First-principles data

When a Zn atom (bonded to 4 O; 3.89 Å from the defect) at interstitial H (charge -1; as a hydroxyl; nearest metals Ga at 2.4 Å, Zn at 2.5 Å, Zn at 2.5 Å, In at 2.6 Å and In at 3.1 Å) in a-InGaZnO4 at a low density of 5.24 g/cm³ is calculated with r2SCAN (remark: such values missed their lab check; a learned potential made the glass; metals trap two of the electrons, and in HSE06 such forms are almost never as stable as charge +1; includes a lasting rearrangement of the glass), the nuclear quadrupole coupling constant C_Q of ⁶⁷Zn is 29.4 MHz and the EFG asymmetry parameter η is 0.69.